First-principles data

crystal & case & method & remark & fluorine binding energy at ε$_F$ = ε$_{VBM}$(Si), taking interstitial F at a depth of 7.2 Å in Si as the reference (positive when binding is favourable) [eV] & E$_b$ (relative to F_i at 7.2 Å depth in Si, E$_F$ = E$_V$ + E$_g$/2 of Si, positive if bound) [eV] & BE vs. interstitial F at depth 7.2 Å in Si (E$_F$ at Si CB edge, positive = bound) [eV] \\
\hline
SiO2 on Si(001) (model 2) & Si dangling bond (backed by three Si, a centre of the Pb family) with added F near the interface, 1.1 Å into the Si from interface 1 & DFT (r2SCAN) & one site in one model; the site was built around H, so may be tight; a lower structure may be missing; not checked against measurements & 2.53 & 2.91 & 2.77 \\